## SnSSe [C2/m], 2D form, 2 layers
PBEsol+D3 results
CBM depth below vacuum: 5.36 eV

## cryolite-type ScNa3Cl6, (010) surface, 7.2 Å film
r²SCAN results
CBM depth below vacuum: 3.27 eV

## AgYTe2 [P-42_1m], (100) surface, 13.8 Å film
GGA-PBEsol results
CBM depth below vacuum: 4.52 eV

## ordered GeS0.5Se0.5, neutral selenium vacancy in a sheet, 32-atom cell
HSE06@PBE results
CBM depth below vacuum: 3.29 eV

## β-Si3N4, (0001) surface, 7.3 Å film
LDA results
CBM depth below vacuum: 4.19 eV
measured: Si3N4 (amorphous): electron affinity 2 eV

## P-AuBr, 2D form, 2 layers
r2SCAN+D3(BJ) results
CBM depth below vacuum: 3.45 eV

## MgCdSSe [P3m1], (11-20) surface, 10.4 Å film
RPBE+D3 results
CBM depth below vacuum: 3.75 eV

## Pb2SnS3 [Immm], (100) surface, 8.3 Å film
GGA-PBEsol results
CBM depth below vacuum: 3.48 eV